Calculated properties

O-vacancy defect with 2 added F near the interface of amorphous SiO2 on amorphous InGaZnO4, model 2, 3.2 Å into the amorphous InGaZnO4 from interface 1 by HISS (remark: one site in one model; a nearby site is lower; a lower state of another sort isn't counted; a lower structure may be missing; includes a wider rearrangement of the stack; not checked against measurements) → reaction energy for defect passivation using F2 molecules as source or sink of atoms, Fermi level at the middle of the amorphous InGaZnO4 band gap (exothermic negative) -6.65 eV, ΔE_rxn for passivation from 2 HF releasing H2 (exothermic negative), at mid-gap EF of amorphous InGaZnO4 -0.57 eV